Calculated properties

With r2SCAN+rVV10 with HSE06 band edges, we obtain for Fm-3m Rb2Te(110) on Cmcm AgCuS(010) a valence-band edge of Rb2Te above that of AgCuS of -0.60 eV and a conduction-band edge of Rb2Te above that of AgCuS of 0.79 eV. With r2SCAN, we obtain for amorphous Al2O3 with a crystalline MoTaC2 metal gate, with 2 O/nm² at the interface (remark: a learned potential made the glass; this method failed its lab check) an effective work function of 5.284 eV.